Computed values

[DFT-PBEsol] HfVSe₄ in Cmmm: atomic volume = 22.8 Å^3/atom
[DFT (LDA)] Ti₂CN in P3̄m1, +0.75% [0001] uniaxial strain: DOS within ~0.2 eV of EF = 0.417 states/eV per atom, average Fermi velocity = 3.778 10⁵ m/s